Crystal & Space group & Case & Method & Remark & Result \\
\hline
Pd3In & P63/mmc & (0001) surface, 9.1 Å film & HSE12 & doubtful & N(E) within ~0.2 eV of E$_{F}$ 0.390 states/eV per atom \\
MnIr$_{2}$Al$_{4}$(0001) slab & R-3m, No. 166 & 20.1 Å thick film & PBEsol+SOC & - & N(E) within ~0.2 eV of E$_{F}$ 0.421 states/eV per atom; max. atomic spin moment m$_{s}$ 3.056 μ_B; highest atom-resolved orbital moment m$_{L}$ in absolute value 0.056 μ_B \\
NbInS$_{2}$ & P-6m2, No. 187 & - & OFR2 & - & N(E) within ~0.2 eV of E$_{F}$ 0.368 states/eV per atom; mean Fermi velocity ⟨v$_{F}$⟩ 4.244 10⁵ m/s \\
SrScPd$_{2}$Al(100) slab & I-4m2, No. 119 & 8.5 Å thick film & LDA & doubtful & N(E) within ~0.2 eV of E$_{F}$ 0.772 states/eV per atom \\
Sc$_{4}$Rh$_{2}$CoPd & R-3m, No. 166 & - & r²SCAN & - & N(E) within ~0.2 eV of E$_{F}$ 0.595 states/eV per atom \\
Au$_{5}$Ag$_{2}$Cu(100) slab & I4/mmm, No. 139 & 8.0 Å thick film & r²SCAN & - & N(E) within ~0.2 eV of E$_{F}$ 0.304 states/eV per atom \\
Nb$_{3}$Ru$_{4}$Cu(100) slab & I4/mmm, No. 139 & 8.8 Å thick film & GGA-PBEsol & - & N(E) within ~0.2 eV of E$_{F}$ 0.710 states/eV per atom \\
SrMgZn$_{2}$(11-20) slab & R-3m, No. 166 & 6.9 Å thick film & GGA-PBEsol & - & N(E) within ~0.2 eV of E$_{F}$ 0.803 states/eV per atom \\